Calculated properties

Compound  Symmetry  Case  Method  Remark  Result
LaF3(0001)  -  ligand transfer F* + MoO2Cl2 → Cl* + MoO2FCl, which hands Cl to a top La atom (originally bonded to 9 F), 1.33 nm² cell  HSE06-D3(BJ)//r2SCAN+rVV10  r2SCAN+rVV10 missed its lab check on barriers; a higher saddle may lie on the way; a lower path may exist; other bonds change too  reverse activation barrier relative to the adsorbed products 0.27 eV
gas-phase abstraction Rh(EtCp)(chd) + H → Rh(cyclo[CH2CHCHCHCHCH])(EtCp) + H2  -  chd: 1,3-cyclohexadiene  transition-state theory with Eckart tunneling on ωB97M-V//ωB97X-D3(BJ)  not checked against measurements  decadic logarithm of the fraction of reactive collisions in the infinite-pressure limit at 100 °C -4.0; decadic logarithm of the fraction of reactive collisions in the infinite-pressure limit at 200 °C -3.7; decadic logarithm of the fraction of reactive collisions in the infinite-pressure limit at 300 °C -3.5; decadic logarithm of the fraction of reactive collisions in the infinite-pressure limit at 400 °C -3.3
gas-phase conversion of PtF6 to Pt(OOH)F5 via protonolysis by H2O2 with release of HF  -  -  transition-state theory with Eckart tunneling on ωB97M-V//ωB97X-D3(BJ)  this method missed its lab check on rates; in ωB97M-V at 300 °C it's limited by collisions, so only an upper bound; overstated, as the saddle lies below the reactants; strong spin-orbit coupling is left out  decadic logarithm of the fraction of reactive collisions in the infinite-pressure limit at 100 °C 0.0; decadic logarithm of the fraction of reactive collisions in the infinite-pressure limit at 200 °C 0.0; decadic logarithm of the fraction of reactive collisions in the infinite-pressure limit at 300 °C 0.0; decadic logarithm of the fraction of reactive collisions in the infinite-pressure limit at 400 °C 0.0
amorphous In-Ga-Zn oxide (In:Ga:Zn = 5:1:3)  -  O atom (bonded to 1 In and 3 Zn; 2.63 Å from the defect) at interstitial H (charge -1; as H on metal; nearest metals In at 1.8 Å, In at 2.0 Å, Zn at 2.5 Å, Zn at 2.7 Å and In at 2.9 Å)  r2SCAN  not checked against measurements; a learned potential made the glass; usually not the lowest form at this charge; without the cell's charged background, about 0.2 eV higher per unit of positive charge; with the core hole its sign may differ  initial-state O 1s core-level binding energy shift relative to the O average in the defect-free film -0.35 eV; O 1s BE shift (initial state only, same atom, defective minus pristine) -0.19 eV
InF3(01-12)  -  ligand transfer F* + SiCl4 → Cl* + SiFCl3, which hands Cl to a top In atom (originally bonded to 6 F; already with 1 Cl in place of as many F), 1.17 nm² cell  r2SCAN+rVV10  -  ZPE(TS) − ZPE(adsorbed state) 0.00 eV; zero-point contribution to the energy of the transition state above the separated reactants 0.01 eV; zero-point vibrational energy correction to the adsorption energy before reaction 0.02 eV
Hf_Al in NiAl(100) (Al-terminated, top-plane site)  -  -  r2SCAN+rVV10 on rescaled rev-vdW-DF2 geometries  the same calculation in rev-vdW-DF2 missed its lab check on pure metals; the clean slab may be magnetic  substitution energy of Hf for Al relative to bulk Hf and bulk Al 0.21 eV
PdSi  Pnma, No. 62  freestanding 1.84-nm-thick (001)-oriented thin film, 24 atomic layers, both faces Si-terminated and cut 0.73 Å above the next Pd layer, 300 K, current along [010]  PBEsol + non-self-consistent spin-orbit coupling on rescaled r2SCAN geometries  not checked against measurements  ballistic conductance per unit width at E − E_F = -0.2 eV 11.9 G₀/nm; ballistic conductance per unit width at E − E_F = -0.1 eV 11.4 G₀/nm; ballistic conductance per unit width at E − E_F = +0.1 eV 10.9 G₀/nm; ballistic conductance per unit width at E − E_F = +0.2 eV 11.0 G₀/nm
bare monoclinic ZrO2(-111)  -  F atom (bonded to B, and to Zr of the surface; one of 2 alike) of intact adsorbed BF3, coverage 0.75 per nm²  r2SCAN on r2SCAN+rVV10 geometries  -  Bader charge on F in the ground state -0.83 e; q_Bader(F) with the core hole (hole charge included) -0.03 e; number of electrons gained by the adsorbate on core-hole formation from Bader analysis, which overestimates the charge transfer 0.17; peak-to-peak variation of the initial-state fluorine 1s shift among like atoms 0.14 eV
α-cristobalite SiO2(101) with a single-silanol density of 4.9 nm⁻²  -  band of the rock of CH3 bonded to C (mixed with the rock of CH3 bonded to N; the highest in wavenumber of 3 such; 4 modes per cell) at the reacting site after the step O-H* + Hf(NEtMe)4 → O-Hf(NEtMe)3* + HNEtMe, 1.6 nm² cell  rev-vdW-DF2  not checked against measurements; the product may have lower forms  infrared band strength per cell for out-of-plane polarisation 17 km/mol
otherwise hydrogen-terminated Si(110) surface  -  reaction Ge2H5* + H* → GeH2* + GeH4(g) (elimination from an adsorbed fragment; the group's GeH3 leaves with the other site's H, and its Ge atom bonds to that site) at two bonded surface atoms (Si-Ge2H5 and Si-H), 1.25 nm² cell  HSE06-D3(BJ)//r2SCAN+rVV10 with a ωB97M-V cluster correction  not checked against measurements; a higher saddle may lie on the way; the saddle covers only part of the step  E_a 2.90 eV; activation barrier for the reverse reaction, starting from the adsorbed products 1.11 eV
an O vacancy near the interface of orthorhombic Hf0.5Zr0.5O2(100) on amorphous Al2O3  -  5.9 Å into the orthorhombic Hf0.5Zr0.5O2 from interface 1, total charge 0, reaction: among the atoms of the O vacancy + H2, a step that breaks Zr-H and Hf-H and forms Hf-H  HSE06  one path at one site in one model; a more direct path may be much lower; the start was held apart, and is no minimum; a doubtful saddle; no saddle lies above both ends; not checked against measurements  activation energy of the forward reaction 0.00 eV
monoclinic HfO2  -  F(O)–Ba(Hf) pair, on the O site with 3 Hf neighbours at a mean 2.08 Å, net spin 1 μB at charge 0 and 0 μB at charge -1  HISS + one-dimensional multiphonon theory with HSE06 coupling  one charge is never the lowest (negative U); the host also self-traps holes; from an extrapolated curve; near or past the s-wave limit, so it only shows fast capture; such values missed their lab check badly, and real capture can be far faster  direct non-radiative multiphonon capture cross-section for holes at room temperature, defect initially in charge state -1 1.8e-14 cm²
Ga at the coincidence interface of Ru(0001) with O-terminated α-quartz SiO2(0001)  -  one solute atom per 0.82 nm², matched at 13:4 surface cells, rotated by 13.9°, SiO2 strained by -0.9% and -0.9%  PBEsol  not checked against measurements; an idealized interface, with no sites tried inside the SiO2  segregation energy at the preferred site with respect to the substitutional position in bulk Ru (negative = exothermic) -0.90 eV
CH3C(CH)CH3 adsorbed on the Al/Ru termination of RuAl(110)  -  -  rev-vdW-DF2  -  Bader charge on the adsorbate (net) -0.70 e; work function change upon adsorption at one adsorbate per 1.01 nm² -0.40 eV; maximum harmonic vibrational wavenumber of the adsorbate 3007 1/cm
second transition state in the aqueous oxidation of the Si-H bond of Si(SiH3)F2-H (a cluster model of silicon) by H2O2 with HF  -  3 further explicit waters, etchant at 1 mol/L, its parts already together, multistep oxidation; at this point: H-O forms, Si-H breaks, O-O breaks and H transfer  B3LYP-D4/C-PCM  -  Si-H bond distance (bond to the leaving group) 1.558 angstrom; absolute value of the imaginary frequency 511 1/cm
Ru2Al3  I4/mmm, No. 139  vacancy-mediated nickel diffusion, on Al's site, paired with a vacancy of Al  r2SCAN  -  QTAIM charge of Ni in the ground-state configuration -0.70 e; Ni magnetic moment in the lowest-energy configuration 0.71 μ_B; relaxation volume in the lowest-energy state -9.9 Å^3; nearest nickel-aluminum separation in the lowest-energy state 2.52 angstrom; nearest nickel-ruthenium separation in the lowest-energy state 2.53 angstrom
N/Ag(111) with 10.4 N atoms nm⁻² adsorbed on the originally clean surface  -  reaction 1/2 N2(g) → N(surface), 0.86 nm² cell  RPBE//r2SCAN+rVV10  r2SCAN+rVV10 missed its lab check; a rebuilt layer, which a real surface needn't reach  average reaction energy from zero to this coverage 3.01 eV; average ΔE of reaction over the coverage range from 7.0 per nm² to the present coverage 3.11 eV
gaseous Ti(OMe)3(SMe)  -  name: (methanethiolato)trimethoxotitanium  binary-encounter-Bethe (BEB) theory on G0W0 levels//ωB97X-D3(BJ)  not checked against measurements  σ_ion (total, electron impact, 70 eV) 25.9 Å²; σ_ion (total, electron impact, 100 eV) 25.4 Å²; σ_ion (total, electron impact, 200 eV) 20.4 Å²; σ_ion (total, electron impact, 500 eV) 12.1 Å²; σ_ion (total, electron impact, 1000 eV) 7.40 Å²
bulk BAs (F-43m) in which Si substitutes for 3.12% of the As (N_Si = 1.1×10²¹ cm⁻³)  -  periodic array of neutral dopants, at the undoped r2SCAN lattice, no spin-orbit coupling  TASK on r2SCAN geometries  not checked against measurements  impurity potential seen by holes 0.48 eV from E_V at a crystal momentum transfer of 0.66 Å⁻¹ (rms matrix element × V_cell) 45 eV Å³
wurtzite AlN  P63mc  Hf on Al's site next to Li on Al's site, charge +1, spin 1, about Cs symmetry, nucleus: N with 2 Al at 1.85 Å, 1 Li at 1.98 Å and 1 Hf at 1.99 Å, 3.22 Å from the atom with the most spin  PBEsol on HSE06 geometries  -  a_iso(¹⁴N) 2.64 MHz; dipolar hyperfine coupling T of ¹⁴N (A∥ = A_iso + 2T) 2.19 MHz; quadrupolar coupling constant C_Q for nitrogen-14 -1.13 MHz; atomic spin population (Voronoi partitioning) 0.110 electrons
amorphous oxide with a metal composition of In:Ga:Zn = 1:4:1  -  Ga atom (bonded to 4 O; 2.28 Å from the defect) at an O vacancy (charge +2; the missing O was bonded to 3 Ga; nearest metals Ga at 1.7 Å, Ga at 2.3 Å, Ga at 2.3 Å, Ga at 3.4 Å and Ga at 3.6 Å)  HSE06 on r2SCAN geometries  such values missed their lab check; a learned potential made the glass  ⁷¹Ga C_Q 29.2 MHz
CuCl(110)  -  reaction Cu(SMe2)* + Cl* → Cu vacancy + CuCl(SMe2)(g) at a top Cu atom (originally bonded to 3 Cl), 1.60 nm² cell  RPBE//r2SCAN+rVV10  not checked against measurements; the whole slab distorted, so it may not be the real surface  desorption energy of the etching product 0.23 eV
amorphous In-Ga mixed oxide with a molar In-to-Ga ratio of 1:5  -  O atom (of a hydroxyl; neighbours Ga at 1.98 Å (which has 5 O), In at 2.11 Å (4 O); H at 0.984 Å; 0.98 Å from the defect) at interstitial H (charge -1; as a hydroxyl; nearest metals Ga at 2.4 Å, In at 2.6 Å, Ga at 2.6 Å, Ga at 2.9 Å and In at 3.2 Å)  LAK on r2SCAN geometries  such values missed their lab check; a learned potential made the glass; metals trap two of the electrons, and in HSE06 such forms are almost never as stable as charge +1; includes a lasting rearrangement of the glass; the sign means little, as η is near 1  ¹⁷O quadrupole coupling constant (C_Q) -5.51 MHz; quadrupolar asymmetry parameter η_Q 0.86
Si4O5N2 on (001) silicon  -  Si atom (bonded to 1 H at 1.58 Å, 1 O at 1.66 Å, 1 F at 1.70 Å and 2 Si at 2.34 to 2.39 Å; bonded to the added F; 0.9 Å into the Si from the interface) at a regular Si-Si bond with added F (charge -1; 1.0 Å into the Si from the interface) in a stack  HSE06 ΔSCF  atoms' shifts narrowly missed their lab check; one small model of the interface; atoms move off their sites; a bond of the stack has broken; the frozen core made Si's shifts 12% too large in test molecules  ΔE_B(Si 2p) referenced to the mean E_B inside the Si without the defect 0.56 eV
amorphous In-Ga mixed oxide with a molar In-to-Ga ratio of 1:1  -  Ga atom (bonded to 4 O at 1.84 to 1.92 Å), defect-free, quenched sample 7  LAK on r2SCAN geometries  such values missed their lab check; a learned potential made the glass  ⁷¹Ga C_Q -20.4 MHz
HfN  Fm-3m  Sc migration by the vacancy mechanism, on Hf's site, paired with a vacancy of Hf  r2SCAN  not checked against measurements  binding energy of the solute–vacancy pair (positive values mean binding) 0.00 eV
individual nickel adatom on the surface of monolayer 1T-HfSe2  -  -  HSE06+D3(BJ)//r2SCAN+rVV10  the same calculation in r2SCAN+rVV10 missed its lab check on metal adatoms  adatom binding energy relative to the free atom (negative = bound) -3.198 eV
(Ge)(O)(Si)Si dangling-bond center, with the DB on the central Si, near the SiO2/Si0.5Ge0.5(001) interface (Si0.5Ge0.5 coherently strained to Si)  -  0.7 Å into the Si0.5Ge0.5 from interface 2, total charge -1, reaction: Si-H + H in a bond of the channel → bare Si + H2  HISS + transition-state theory with a kT/h prefactor  one path at one site in one model; the bonds that change differ from those named; the same calculation in HSE06 missed its lab check  log10 of the forward rate constant (s⁻¹) from the ZPE-corrected barrier at 125 °C -3.5; log10 of the forward rate constant (s⁻¹) from the ZPE-corrected barrier at 400 °C 3.5
InGaZnO4  P2/m, No. 10  Re(Ga) defect, Ga and Zn ordered in rows, charge +1, spin 3/2, about C1 symmetry, nucleus: Zn with 4 O at 1.95 to 1.98 Å, 3.52 Å from the atom with the most spin  HSE06  -  eQV_zz/h (⁶⁷Zn) -8.01 MHz; electric field gradient asymmetry parameter 0.82; atomic spin population (Voronoi partitioning) 0.013 electrons; N_s↑ − N_s↓ in the atom's PAW sphere 0.006 electrons; atomic p spin population ρ_p (PAW sphere) 0.006 electrons; d contribution to the site's PAW-sphere spin magnetisation 0.003 electrons
NbB2  P6/mmm  Pt on B's site  PBEsol on r2SCAN geometries  not checked against measurements  solution energy of Pt relative to bulk Pt and bulk B 2.32 eV
Ti3SiC2  P63/mmc, No. 194  vacancy-mediated osmium diffusion, on Si's site, paired with a vacancy of Si  optB86b-vdW on r2SCAN geometries  not checked against measurements; the host rearranges differently round the pair and the lone vacancy  binding energy of the solute–vacancy pair (positive values mean binding) 0.06 eV
amorphous Ga-Zn mixed oxide with a molar Ga-to-Zn ratio of 1:5  -  Zn atom (bonded to 4 O at 1.92 to 2.05 Å), defect-free, quenched sample 3  LAK on r2SCAN geometries  such values missed their lab check; a learned potential made the glass  QCC C_Q for Zn-67 -18.9 MHz